First-principles data

Q: What does PBEsol ΔSCF on r2SCAN+rVV10 geometries give for a surface N atom (bonded to 4 Ga; 2.6 Å below the surface's top heavy atom; one of 6 alike) of GaN(10-10), with one OH on each top Ga and one H on each top N (remark: its lab check passed, but had no case like this)?
A: The EB(N 1s) (E_vac = 0, calibrated to one experimental line) is 402.43 eV and the N 1s core-level shift with respect to the substrate line is 0.10 eV.

Q: What does B2GP-PLYP-D3(BJ)//ωB97X-D3(BJ) give for the gas-phase dissociative ionization e⁻ + HfMe2 → HfMe + CH3⁺ + 2 e⁻ (remark: not checked against measurements; the spin-orbit correction may lower a closed shell slightly too much)?
A: The reaction threshold energy from thermochemistry at 0 K is 12.80 eV.

Task: estimate the HSE06 result for interstitial molecular O₂ in amorphous indium zinc oxide (In:Zn = 2:1) (at a site beside a void where it rests at charge 0 as a triplet O2 molecule, with O bonded to no metal, and O bonded to no metal, Fermi level at the conduction band minimum, against O2 gas) (remark: a learned potential made the glass; not checked against measurements, and a related check on crystals missed; without dispersion; one site in one model).
Answer: E_f (q = 0) 1.57 eV, E_f (q = -1) 0.76 eV and E_f (q = -2) 0.57 eV

Task: estimate the r2SCAN on r2SCAN+rVV10 geometries result for an O atom (bonded to 2 H, and to Zn of the surface; donating an H bond to O) of intact adsorbed H2O on pristine surface of amorphous InGaZnO₄ (coverage 0.86 per nm²) (remark: one small patch, and a learned potential made the glass; at best metastable, as a reacted form is lower).
Answer: Bader atomic charge q(O) in the electronic ground state -1.29 e, Bader charge of O with the core hole (hole charge included) -0.79 e and core-hole-induced increase in the adsorbate's Bader electron count (overestimates CT) 0.24

Task: estimate the r²SCAN result for polar orthorhombic (Pca21) HfO2 with In on 6.25% of the cation sites and compensating vacancies on 1.56% of the O sites ((001) film at -2% biaxial strain, one quasi-random Hf30In2O63 cell, single domain, axis 1 the long one and 3 along the polarization as counted from fluorite) (remark: not checked against measurements).
Answer: d33,eff of a clamped film along the film normal -1.17 pm/V

Task: estimate the r2SCAN with HSE06 band edges + a polaron self-interaction correction result for a zinc-for-tin substitution in rutile stannic oxide (#136) (in the growth that favours it most, with chemical potentials relative to the elements of -2.18 eV for Zn and -3.41 eV for Sn) (remark: not checked against measurements).
Answer: formation energy (charge -1, Fermi level at VBM) 5.24 eV and defect formation energy at mid-gap 3.81 eV

Task: estimate the transition-state theory on ωB97M-V//r2SCAN+rVV10 result for tetrakis(dimethylamido)hafnium adsorbed on a full inhibitor layer of butylamine (bound by BuNH2 + OH* → C4H10N* + H2O; 4.2 per nm²) on amorphous HfO₂ surface bearing 6.7 OH groups per nm² (1.19 nm² cell) (remark: not checked against measurements; one patch of a glass that a learned potential made; with estimated vibrations).
Answer: base-10 logarithm of the rate constant for desorption of the intact molecule in s⁻¹ at 150 °C 10.3 and base-10 logarithm of the rate constant for desorption of the intact molecule in s⁻¹ at 250 °C 12.0

Q: What does r2SCAN + Boltzmann transport give for MnP-type NiSi(010) with 7.9 F atoms per nm², deposited at random and annealed (mean of 2 samples, 114 Å² surface cell) (remark: this method missed its lab check on pure metals)?
A: The degree of diffuse electron scattering, 1 - p (0 when purely specular) is 0.783, the surface-scattering contribution to the resistivity–thickness product per surface, thick-film limit, averaged over current directions is 16.99 μΩ cm nm, the (ρ − ρ_bulk)·d per surface of a thick film, current parallel to [100] is 13.73 μΩ cm nm and the (ρ − ρ_bulk)·d per surface of a thick film, current parallel to [001] is 20.25 μΩ cm nm.

Task: estimate the r2SCAN+rVV10 result for β-phase Si₃N₄(0001) with 6.0 nm⁻² OH and 6.0 nm⁻² NH, with 2.0 nm⁻² OH exchanged for F (1.50 nm² cell) (remark: the starting surface has a lower form).
Answer: shift of the vacuum level from the unmodified surface, relative to the potential deep in the slab -0.14 eV

Q: What does r2SCAN on r2SCAN+rVV10 geometries give for an O atom (in CO; bonded to C) of the adsorbed product of the step Ni(CO)4 → Ni(CO)3* + CO* on bare Ru(0001) (coverage 0.99 per nm²) (remark: the product may have lower forms)?
A: The Bader atomic charge q(O) in the electronic ground state is -1.13 e, the Bader charge of O with the core hole (hole charge included) is -0.72 e and the core-hole-induced increase in the adsorbate's Bader electron count (overestimates CT) is 0.98.

Q: What does optB88-vdW//rev-vdW-DF2 give for Al(CH₃)₃F_ads + MoO₂F_ads → Al(CH₃)₂F_ads + MoO₂(CH₃)F_ads over Mo(110) (remark: this method puts whole depositions too far uphill; a pose with a barely broken bond is lower)?
A: The reaction energy E_rxn, non-interacting separate adsorbates is -0.47 eV.

Task: estimate the r2SCAN+rVV10 result for one Ca atom on a free-standing h-BN monolayer with a four-atom vacancy (one B atom plus its three nearest neighbors removed) (where it lands).
Answer: q_Bader(Ca) 1.41 e, Ca magnetic moment (Hirshfeld) 0.35 μB, total magnetization 2 μB and shortest calcium–boron distance 2.60 Å

Q: What does HSE06 ΔSCF give for a Si atom (bonded to 1 H at 1.48 Å, 1 O at 1.66 Å and 2 Si at 2.31 to 2.33 Å; 0.6 Å into the Si from the Si/SiO2 interface at the channel's upper face) in a stack of ZrO₂/SiO₂/Si(001) (remark: atoms' shifts narrowly missed their lab check; one small model of the interface; the frozen core made Si's shifts 12% too large in test molecules)?
A: The Si 2p CLS vs. mean BE inside the Si is 0.94 eV.

Q: What does rev-vdW-DF2 give for the reaction Ti(CH3CH(CH3)O)* → Ti(CH3C(CH3)O)* + H* on Si-terminated C49-TiSi2(021) (axes a < c < b) (remark: the barrier may be too low, as DFT didn't follow the whole path)?
A: The stretched C-H bond length in the TS geometry (bond breaking) is 2.03 Å, the magnitude of the imaginary frequency at the transition state in the rigid-slab approximation is 34 cm-1, the transition-state net Bader charge of the adsorbate is 0.68 e and the ZPE(TS) − ZPE(reactant state) is -0.19 eV.

Q: What does HSE06 on r2SCAN geometries give for an In atom (bonded to 4 O; 3.84 Å from the defect) at an O vacancy (charge +2; the missing O was bonded to 3 In; nearest metals In at 2.4 Å, In at 2.6 Å, In at 2.8 Å, In at 3.8 Å and In at 3.9 Å) in amorphous In2O3 (remark: such values missed their lab check, which had only other elements; a learned potential made the glass)?
A: The ¹¹⁵In NMR quadrupolar coupling parameter C_Q is -250 MHz.

Q: What does optB88-vdW//r2SCAN+rVV10 give for the reaction [C4H12NSi]* + MoCp2H2 → H* + [C4H12NSi]MoH(C5H5)2* (MoCp2H2 = bis(cyclopentadienyl)dihydridomolybdenum) at a full inhibitor layer of bis(dimethylamino)dimethylsilane (bound by SiMe2(NMe2)2 → SiC4H12N* + C2H6N*; 1.3 per nm²) on clean W(110) surface (1.48 nm² cell) (remark: not checked against measurements; from a constrained structure, not a true saddle)?
A: The apparent barrier (transition state vs. separated reactants) is 2.27 eV and the activation barrier from the adsorbed state is 3.08 eV.